Calculated properties

LDA predicts that a neutral Mn vacancy in YMn2B2 (space group I4/mmm) (25-atom cell) has a mean density of states in a window of roughly ±0.4 eV centred on EF of 0.666 states/eV per atom, a near-EF spin polarization of 2.16 %, a total spin magnetic moment of the cell of 13.63 μB and a largest atomic spin magnetic moment of 2.026 μB.
PBEsol gives Hf2 Ru1 Si2 (space group C2/m, monoclinic) an E_form of -0.91 eV per atom.